{"compound": "CaCu4Ag8", "space_group": "I4/mmm", "method": "r2SCAN", "plasma energy ħω_p [eV]": 6.70, "root mean square (RMS) electron velocity on the Fermi surface [×10⁵ m/s]": 9.72, "interconnect figure of merit ρλ [×10⁻¹⁶ Ω m²]": 11.0, "minimum unscreened plasma frequency [eV]": 6.40, "highest plasma frequency ωp in any direction [eV]": 6.84, "resistivity scaling figure of merit ρλ for the best axis [×10⁻¹⁶ Ω m²]": 10.9}
{"compound": "Fe5Ga3Si2", "space_group": "Cmcm", "method": "r2SCAN", "plasma energy ħω_p [eV]": 3.22, "root mean square (RMS) electron velocity on the Fermi surface [×10⁵ m/s]": 3.43, "interconnect figure of merit ρλ [×10⁻¹⁶ Ω m²]": 18.1, "minimum unscreened plasma frequency [eV]": 1.94, "highest plasma frequency ωp in any direction [eV]": 4.37, "resistivity scaling figure of merit ρλ for the best axis [×10⁻¹⁶ Ω m²]": 11.0}
{"compound": "La3Rh2Ga4", "space_group": "C2/m", "method": "r2SCAN", "plasma energy ħω_p [eV]": 2.62, "root mean square (RMS) electron velocity on the Fermi surface [×10⁵ m/s]": 2.84, "interconnect figure of merit ρλ [×10⁻¹⁶ Ω m²]": 22.2, "minimum unscreened plasma frequency [eV]": 2.31, "highest plasma frequency ωp in any direction [eV]": 2.85, "resistivity scaling figure of merit ρλ for the best axis [×10⁻¹⁶ Ω m²]": 19.9}
{"compound": "Ti2TaRh5", "space_group": "Pbam", "method": "r2SCAN", "plasma energy ħω_p [eV]": 2.61, "root mean square (RMS) electron velocity on the Fermi surface [×10⁵ m/s]": 3.53, "interconnect figure of merit ρλ [×10⁻¹⁶ Ω m²]": 27.3, "minimum unscreened plasma frequency [eV]": 2.24, "highest plasma frequency ωp in any direction [eV]": 2.92, "resistivity scaling figure of merit ρλ for the best axis [×10⁻¹⁶ Ω m²]": 21.5}
{"compound": "CaAlAs", "space_group": "Pnma", "method": "r2SCAN", "plasma energy ħω_p [eV]": 0.93, "root mean square (RMS) electron velocity on the Fermi surface [×10⁵ m/s]": 3.52, "interconnect figure of merit ρλ [×10⁻¹⁶ Ω m²]": 217, "minimum unscreened plasma frequency [eV]": 0.80, "highest plasma frequency ωp in any direction [eV]": 1.12, "resistivity scaling figure of merit ρλ for the best axis [×10⁻¹⁶ Ω m²]": 155}
{"compound": "Ni7Ir2Cu2", "space_group": "P-1", "method": "r2SCAN", "plasma energy ħω_p [eV]": 3.38, "root mean square (RMS) electron velocity on the Fermi surface [×10⁵ m/s]": 2.34, "interconnect figure of merit ρλ [×10⁻¹⁶ Ω m²]": 13.0, "minimum unscreened plasma frequency [eV]": 2.79, "highest plasma frequency ωp in any direction [eV]": 3.80, "resistivity scaling figure of merit ρλ for the best axis [×10⁻¹⁶ Ω m²]": 11.4}
{"compound": "Y2V2Co15", "space_group": "R-3m", "method": "r2SCAN", "plasma energy ħω_p [eV]": 2.18, "root mean square (RMS) electron velocity on the Fermi surface [×10⁵ m/s]": 1.87, "interconnect figure of merit ρλ [×10⁻¹⁶ Ω m²]": 24.2, "charge-current spin polarization Pj [%]": 42}
{"compound": "Mg3Rh4Al", "space_group": "P4/mmm", "method": "r2SCAN", "plasma energy ħω_p [eV]": 6.11, "root mean square (RMS) electron velocity on the Fermi surface [×10⁵ m/s]": 7.30, "interconnect figure of merit ρλ [×10⁻¹⁶ Ω m²]": 9.91, "minimum unscreened plasma frequency [eV]": 5.01, "highest plasma frequency ωp in any direction [eV]": 6.60, "resistivity scaling figure of merit ρλ for the best axis [×10⁻¹⁶ Ω m²]": 8.45}